Computed values

Calculations on the (010) facet of BaMgSi [Pnma] (11.9 Å film) with HISS+SOC yield an ionization energy of 3.12 eV.
With HSE06, we obtain for a vanadium dopant on a Ti site in MgTiCu4In2 [P4/mmm] (1 in 4) a density of states within about 0.4 eV of the Fermi level of 0.272 states/eV per atom.
With HSE06, we obtain for the (10-10) surface of TiV2 [P63/mmc] (4.3 Å film) a computed band gap of 0.00 eV.
With SCAN+rVV10, we obtain for Bi2As2Se3O4 [Amm2] (remark: doubtful: it includes the strain energy of another functional's geometry) a formation energy of -0.63 eV per atom.
With LDA, we obtain for a Na dopant on an In site (Na_In) in rock-salt InSe (1 in 16) (remark: doubtful: it includes the strain energy of another functional's geometry) a substitution energy of -1.40 eV.
Calculations on the (110) facet of Mg3TaPd4 [P4/mmm] (6.2 Å film) with HSE12s (remark: doubtful: it includes the strain energy of another functional's geometry) yield a surface energy of 1.37 J/m².
Calculations on the (100) surface of CrIr2Rh [Ama2] (8.5 Å film) with PBEsol (remark: doubtful) yield a work function of 5.42 eV.
With BEEF-vdW, we obtain for Hg substituting for Ga (site 1 of 3) in In4Ga3AlSb8 [Pm] (1 in 6) (remark: doubtful: it includes the strain energy of another functional's geometry) a substitution energy of 0.98 eV.
With PET-MAD-S 1.6 (machine-learned potential), we obtain for the (101) facet of RhCu5 [P4/mmm] (10.0 Å film) a surface energy of 1.86 J/m².
With LDA, we obtain for a Cu dopant on a Ta site (Cu_Ta) in 2Ha-TaSe2 (1 in 8) (remark: doubtful: it includes the strain energy of another functional's geometry) a substitution energy of 2.95 eV.
With PBEsol, we obtain for a (11-20) film of MnFe2Co (about 7 Å thick, with Re for the outermost Mn) (remark: doubtful) a magnetic moment of 0.93 μB per atom.
With PET-MAD-S 1.6 (machine-learned potential), we obtain for SrAu2SnSe2S2 [C2] (remark: doubtful: it relaxed to a cell whose proportions differ from the given one's by over 8%) a shear modulus (Hill average) of 7.31 GPa, a Young's modulus (Hill average) of 19.80 GPa, a highest zone-centre vibration of the computed cell of 330.3 cm⁻¹, an energy of mixing from SrAu2SnSe4 and SrAu2SnS4 in the I222 structure of -1.337 meV/atom, a Poisson's ratio (Hill average) of 0.354 and a longitudinal speed of sound in a polycrystal of 2.291 km/s.
Calculations on Hf5Zr3N8O4 [Imm2] with r2SCAN yield a formation energy of -2.40 eV per atom.
Calculations on a Hf dopant on a Mg site (Hf_Mg) in akimotoite (MgSiO3) [R-3] (1 in 14) with PBEsol yield a substitution energy of 5.09 eV.
Calculations on the (10-10) facet of NbCo2 [P63/mmc] (8.2 Å film) with HSE06 yield a density of states within about 0.2 eV of the Fermi level of 0.344 states/eV per atom, a spin polarisation near the Fermi level of 8.16 % and a largest spin moment on one atom of 2.070 μB.
Calculations on a neutral N vacancy in Hf4BN3 [Pm-3m] (32-atom cell) with PBEsol yield a density of states within about 0.4 eV of the Fermi level of 0.271 states/eV per atom.
With HSE06, we obtain for the (010) facet of La8AgSn2 [C2/m] (8.0 Å film) a computed band gap of 0.00 eV.
Calculations on a (001)-oriented slab of MgYPd (about 13 Å thick (on the ordered crystal's own axes), with Lu for the outermost Y) with r2SCAN yield a density of states within about 0.2 eV of the Fermi level of 0.662 states/eV per atom.
Calculations on a neutral Co antisite on the Ge site (Co_Ge) (site 1 of 4) in Co3NiGe8 [C2] (36-atom cell) with PBEsol yield a density of states within about 0.4 eV of the Fermi level of 0.492 states/eV per atom, a spin polarisation near the Fermi level of -11.22 %, a net spin moment of the cell of 1.926 μB and a largest spin moment on one atom of 1.274 μB.
With HSE06, we obtain for Ba2SrLa4O9 [R3] a volume of 19.2 Å³ per atom.
Calculations on Mg2Pt5Sb [Pbam] with r2SCAN yield a lattice constant a of 5.652 Å, a lattice constant b of 11.13 Å and a lattice constant c of 4.050 Å.
Calculations on a neutral Nb antisite on the Te site (Nb_Te) (site 2 of 4) in NbW3Se4Te4 [Pm] (24-atom cell) with r²SCAN+rVV10 yield a mean outward shift of the defect site's first shell of neighbours of -0.181 Å and a largest shift of a host atom of 0.340 Å.
With r2SCAN, we obtain for Na substituting for Mg in karrooite (MgTi2O5) [Cmcm] (1 in 6) a net spin moment of the cell of 0.995 μB and a largest spin moment on one atom of 0.111 μB.
With PBEsol, we obtain for the (110) surface of Zr2TiAu [P4/mmm] (8.8 Å film) a density of states within about 0.2 eV of the Fermi level of 1.218 states/eV per atom.
Calculations on YAl2InN4 [P2/m] with r2SCAN yield a formation energy of -1.05 eV per atom.
With r2SCAN, we obtain for neutral interstitial O (O_i) in Pt3AuZn2 [P4/mmm] (24-atom cell) a largest shift of a host atom of 0.296 Å.
With r²SCAN+SOC, we obtain for the (110) facet of Ta3V2C5 [I4/mmm] (8.7 Å film) a density of states within about 0.2 eV of the Fermi level of 0.525 states/eV per atom.
Calculations on Tl substituting for In (site 2 of 3) in Hf6In5Sb [Cmmm] (1 in 15) with LDA yield a density of states within about 0.4 eV of the Fermi level of 0.630 states/eV per atom.
With r2SCAN, we obtain for a Sb dopant on a Se site (Sb_Se) (next to 2 Mo and 1 W) in a sheet of WMoS2Se2 (1 in 12) (remark: doubtful) a work function of 6.03 eV.
With LDA, we obtain for Ta2Cr2MoFe [C2/m] (remark: doubtful: it includes the strain energy of another functional's geometry) a formation energy of -0.06 eV per atom.
With HSE06, we obtain for a neutral Pt antisite on the La site (Pt_La) in La2Pt4AuSn3 [P-4m2] (30-atom cell) a density of states within about 0.4 eV of the Fermi level of 0.461 states/eV per atom.
With HSE06, we obtain for the (11-20) facet of PdNiAuIn2 [P3m1] (8.7 Å film) (remark: doubtful: it includes the strain energy of another functional's geometry) a surface energy of 1.01 J/m².